Simulation summary

At the HSE06 on r²SCAN+rVV10 geometries level, rock-salt ZnO with 4.17% Sn substitution and 4.17% compensating cation vacancies (both per cation site) (fully relaxed Zn44Sn2O48 supercell, one special quasi-random structure) (remark: the same calculation in r2SCAN+rVV10 missed its lab check) shows an energy referenced to the wurtzite polymorph of 174.4 meV per formula unit.

At the DFT-r2SCAN level, rocksalt-structured GaN with 25% of its cation sites taken by Zn and 8.33% by W (fully relaxed Ga32Zn12W4N48 supercell, one special quasi-random structure) (remark: the same calculation in r2SCAN+rVV10 missed its lab check) shows an energy referenced to the wurtzite polymorph of 663.6 meV per formula unit.

According to r²SCAN+rVV10, layered hexagonal (held flat) AlN with Li on 12.5% of the cation sites and P on 12.5% of the cation sites (stress-free, one quasi-random Al36Li6P6N48 cell) (remark: not checked against measurements) has an energy referenced to the wurtzite polymorph of 166.3 meV per formula unit.

At the DFT (LDA) level, layered hexagonal (held flat) AlN with Sr on 25% of the cation sites and Ti on 25% of the cation sites (stress-free, one quasi-random Al24Sr12Ti12N48 cell) (remark: not checked against measurements) shows an energy referenced to the wurtzite polymorph of 215.7 meV per formula unit.

At the DFT (LDA) level, Be/Ge co-doped zinc-blende AlN (25% Be and 25% Ge, as fractions of cation sites) (fully relaxed Al24Be12Ge12N48 supercell, one special quasi-random structure) (remark: not checked against measurements) shows an energy referenced to the wurtzite polymorph of 14.7 meV per formula unit.

At the HSE06 on r²SCAN+rVV10 geometries level, ZnO with 4.17% cation-site Ce doping compensated by 4.17% cation-site vacancies in the layered-hexagonal (h-BN-type) phase, layers held planar (fully relaxed Zn44Ce2O48 supercell, one special quasi-random structure) (remark: not checked against measurements) shows an energy referenced to the wurtzite polymorph of 134.0 meV per formula unit.

At the DFT (LDA) level, zinc blende Al0.75Sc0.25N with C on 2.08% of the anion sites and O on 2.08% of the anion sites (fully relaxed Al36Sc12CN46O supercell, one special quasi-random structure) (remark: not checked against measurements) shows an energy referenced to the wurtzite polymorph of 104.0 meV per formula unit.

At the HSE06 on r²SCAN+rVV10 geometries level, NaCl-type ZnO with sodium substituting for 8.33% of the cations and charge-balancing vacancies at 4.17% of the oxygen positions (fully relaxed Zn44Na4O46 supercell, one special quasi-random structure) (remark: the same calculation in r2SCAN+rVV10 missed its lab check) shows an energy referenced to the wurtzite polymorph of 179.2 meV per formula unit.

At the DFT-PBEsol level, rocksalt-structured AlN with 12.5% of its cation sites taken by Be and 12.5% by Zr (fully relaxed Al36Be6Zr6N48 supercell, one special quasi-random structure) (remark: the same calculation in r2SCAN+rVV10 missed its lab check) shows an energy referenced to the wurtzite polymorph of 163.9 meV per formula unit.

At the HSE06 on r²SCAN+rVV10 geometries level, layered hexagonal (held flat) GaN with Li on 12.5% of the cation sites and Ta on 12.5% of the cation sites (stress-free, one quasi-random Ga36Li6Ta6N48 cell) (remark: not checked against measurements) shows an energy referenced to the wurtzite polymorph of 199.8 meV per formula unit.

At the r²SCAN+rVV10 level, rocksalt-structured AlN with 4.17% of its cation sites taken by B and 4.17% by Y (fully relaxed Al44B2Y2N48 supercell, one special quasi-random structure) (remark: this method missed its lab check) shows an energy referenced to the wurtzite polymorph of 352.9 meV per formula unit.

At the DFT-PBEsol level, rock-salt Zn0.67Mg0.33O with 4.17% Ge substitution and 4.17% compensating cation vacancies (both per cation site) (fully relaxed Zn28Mg16Ge2O48 supercell, one special quasi-random structure) (remark: the same calculation in r2SCAN+rVV10 missed its lab check) shows an energy referenced to the wurtzite polymorph of 8.3 meV per formula unit.